DFT results

## Ga₃BN₃P in P3m1, (112̄0) face, 4.8 Å film
HISS results
calculated band gap: 2.5 eV

## SrRhIrGe2 in F222
PBEsol+DMFT results
calculated band gap: 0.0 eV

## SnLi₂K₂Te₄, (110)-cut slab, about 9 Å thick (on the ordered crystal's own axes)
N12-SX results
calculated band gap: 2.2 eV

## UK₂Br₆ in Fm3̄m
MS-PBEl results
remark: doubtful
calculated band gap: 0.0 eV

## Cu₂RhBa in R3m, (112̄0) face, 6.4 Å film
HSEsol+SOC results
calculated band gap: 0.0 eV

## LaPtAuAl2 in P4/nmm, (100) surface, 8.7 Å film
LDA results
calculated band gap: 0.0 eV

## PtRu₂Sc₃ in P4/mmm, (110) face, 9.1 Å film
HSE06 results
calculated band gap: 0.0 eV

## PdRh₅ in P4/mmm
HSE12s results
calculated band gap: 0.0 eV

## Y₆AsN₂S₂ in C2/m, (110) face, 5.3 Å film
HSE06 results
calculated band gap: 0.0 eV

## Cs2PoI6 in Fm-3m, (111) surface, 6.8 Å film
HSE06 results
calculated band gap: 2.9 eV

## GaAlIn₆Se₆S₂ in P1
PBE0 results
calculated band gap: 2.2 eV

## Ru₂BaGe₂ in Fddd, (100) face, 11.0 Å film
HSE06 results
calculated band gap: 0.0 eV